Calculated properties

Cr2ZrO8 [Pmn21] by r²SCAN -> Cr rms displacement from equilibrium along a, ⟨u_a²⟩^(1/2), at 298 K 0.106 angstrom, b-axis RMS displacement of Cr at 298 K 0.132 angstrom, rms displacement of Cr along c at 298 K 0.130 angstrom, Zr rms displacement from equilibrium along a, ⟨u_a²⟩^(1/2), at 298 K 0.088 angstrom, b-axis RMS displacement of Zr at 298 K 0.126 angstrom, rms displacement of Zr along c at 298 K 0.105 angstrom